Simulation summary

Crystal & Case & Method & Remark & Intrinsic switching field from the maximum slope of the energy path, forward [MV/cm] & Theoretical intrinsic coercivity from the steepest slope of the polarization-reversal path, backward [MV/cm] \\
\hline
Hf$_{0.5}$Zr$_{0.5}$O$_{2}$:Mg (Pca2₁, 6.25% cation-site substitution, 3.12% of O sites vacant for charge balance) & zero external stress, single Hf$_{15}$Zr$_{15}$Mg$_{2}$O$_{62}$ SQS cell, concerted ferroelectric switching by O migration across the cation layers via Pbcm & r2SCAN meta-GGA & the same calculation in r2SCAN+rVV10 missed its lab check; real films switch at far lower fields & 21.2 & 14.9 \\
ZrO$_{2}$:Y (Pca2₁, 6.25% cation-site substitution, 1.56% of O sites vacant for charge balance) & (111) film, -1% biaxial strain, Zr$_{30}$Y$_{2}$O$_{63}$ SQS cell, homogeneous polarization switching via Pbcm with O crossing the cation planes & r2SCAN meta-GGA & the same calculation in r2SCAN+rVV10 missed its lab check; real films switch at far lower fields & 15.4 & 14.5 \\
wurtzite Al$_{0.75}$Sc$_{0.25}$N with Be on 4.17% of the cation sites and O on 4.17% of the anion sites & zero stress, one Al$_{34}$Sc$_{12}$Be$_{2}$N$_{46}$O$_{2}$ SQS supercell, coherent switching path through the planar layered-hexagonal structure & DFT-LDA & the same calculation in r2SCAN+rVV10 missed its lab check; real films switch at far lower fields & 12.6 & 12.2 \\
ZrO$_{2}$:Sc (Pca2₁, 6.25% cation-site substitution, 1.56% of O sites vacant for charge balance) & (001) epitaxial film, biaxial strain of 0%, alloy modelled by one Zr$_{30}$Sc$_{2}$O$_{63}$ SQS, spatially uniform switching where the spacer layers turn polar and the polar layers turn into spacers & DFT (PBEsol) & the same calculation in r2SCAN+rVV10 missed its lab check; real films switch at far lower fields & 8.1 & 6.6 \\